DFT results

formula & symmetry & functional & remark & enthalpy of formation [eV atom⁻¹] & expt. \\
\hline
Sr$_{3}$Hg$_{3}$As$_{2}$P & P-6 & DFT (r2SCAN) & doubtful: it includes the strain energy of another functional's geometry & -0.7 & - \\
CrNb$_{2}$CN$_{2}$ & Imm2 & MACE-MPA-0 (machine-learned potential) & - & -0.6 & - \\
Ti$_{3}$C$_{2}$Ge MAX phase & - & DFT (PBEsol) & - & -0.9 & - \\
NaLaTi2S6 & P4/mmm & MACE-MPA-0 (machine-learned potential) & - & -1.4 & - \\
PbSc2ZrO6 & P21/c & MACE-MPA-0 (machine-learned potential) & - & -2.9 & - \\
Ag$_{4}$In$_{7}$Sn & P-43m & r2SCAN+D3(BJ) & doubtful: it includes the strain energy of another functional's geometry & 0.0 & - \\
L12 Pt3Zn & Pm-3m & RPBE & doubtful: it includes the strain energy of another functional's geometry & -0.4 & - \\
Zr$_{2}$Si$_{3}$C$_{3}$Sn$_{2}$ & R3m & SevenNet-0 (machine-learned potential) & doubtful: it includes the strain energy of another functional's geometry & 0.2 & - \\
Pt$_{4}$V$_{2}$Nb$_{2}$O$_{13}$ & Imm2 & PBE+U & - & -1.6 & - \\
CdHgCl2Br2 & P21/m & PBE+D3(BJ) & - & -0.9 & - \\
HfSnO4 & I41/a & DFT (PBEsol) & - & -2.7 & - \\
Ba$_{2}$SbNbO$_{6}$ & P4/mmm & MACE-MPA-0 (machine-learned potential) & - & -2.5 & - \\
SiSn & Pm-3m & rSCAN & doubtful: it includes the strain energy of another functional's geometry & 0.7 & - \\
Cu$_{2}$NF & P-4m2 & DFT (PBEsol) & - & -0.2 & - \\
antifluorite potassium hexachloroplatinate & Fm-3m & DFT (PBE) & - & -1.3 & formation enthalpy -1259 kJ/mol (298 K) \\
Zr$_{6}$Au$_{2}$Cu & C2/m & DFT (PBE) & - & -0.3 & - \\
TiVS$_{2}$Se$_{2}$ & P3m1 & DFT-LDA & doubtful: it includes the strain energy of another functional's geometry & -1.0 & - \\
ZnGaAl & P4mm & DFT (PBE) & - & 0.1 & - \\
MgCu$_{2}$O$_{4}$ & I4$_{1}$/a & DFT-LDA & - & -1.3 & - \\
LiFeHf$_{2}$O$_{6}$ & Amm2 & DFT (PBEsol) & not the ground state & -2.5 & - \\
ZnNi$_{2}$O$_{4}$ & Imma & DFT (PBEsol) & - & -1.1 & - \\
GeO & Cmce & DFT-LDA & doubtful: it includes the strain energy of another functional's geometry & -1.2 & GeO (phase not stated): formation enthalpy -261.9 kJ/mol (298 K) \\
half-Heusler LiZnAs & F-43m & DFT (r2SCAN) & doubtful: it includes the strain energy of another functional's geometry & -0.6 & - \\
Ga$_{4}$PSb$_{3}$ & Pmm2 & SCAN & doubtful: it includes the strain energy of another functional's geometry & -0.2 & - \\